{"compound": "Pca2₁ HfO₂ with 6.25% Ce on the cation sites", "system": "(111) growth plane, +3% biaxial strain, disorder represented by a single quasi-random Hf₃₀Ce₂O₆₄ supercell", "method": "r²SCAN+rVV10", "mean Bader charge of Ce [e]": 2.42, "mean Bader charge of Hf [e]": 2.73, "mean Bader charge of O [e]": -1.36}
{"compound": "Pca2₁ Hf₀.₅Zr₀.₅O₂ with 6.25% Ce on the cation sites", "system": "epitaxially strained to the (001) plane of the polar phase at -2% biaxial strain, in its own lowest-energy orientation, single Hf₁₅Zr₁₅Ce₂O₆₄ SQS", "method": "r²SCAN+rVV10", "mean Bader charge of Ce [e]": 2.41, "mean Bader charge of Hf [e]": 2.73, "mean Bader charge of Zr [e]": 2.69, "mean Bader charge of O [e]": -1.34}